## hafnium zirconate [Pc, no. 7], vacant O site, polar orthorhombic, layer-by-layer Hf/Zr ordering on (001), defect charge +2, O site (nearest neighbors: 2 Hf at 2.04–2.14 Å, 1 Zr at 2.17 Å)
DFT-r2SCAN results
remark: such values missed their lab check, which had only other elements
initial-state Zr 3d binding-energy shift from the perfect crystal (one atom 2.4 Å from the defect's centre): 0.31 eV
initial-state Zr 3d binding-energy shift from the perfect crystal (one atom 3.2 Å from the defect's centre): 0.20 eV
initial-state Zr 3d binding-energy shift from the perfect crystal (one atom 3.4 Å from the defect's centre): 0.36 eV
initial-state Zr 3d binding-energy shift from the perfect crystal (one atom 4.3 Å from the defect's centre): 0.48 eV

## monoclinic zirconium(IV) oxide [P2₁/c, no. 14], Cd-on-Zr substitution, q = 0
DFT-r2SCAN results
remark: such values missed their lab check, which had only other elements
initial-state Zr 3d binding-energy shift from the perfect crystal (one atom 5.4 Å from the defect's centre): 0.21 eV